Computed values

According to HISS+SOC, a sheet of Ag2HfCl6 (P-31m) (3 layers) has a calculated smallest direct gap of 4.888 eV.